tetragonal Rb2GeF4Br2 in #139, +0.75% isotropic strain within the (100) plane | PBEsol | theoretical energy band gap: 3.77 eV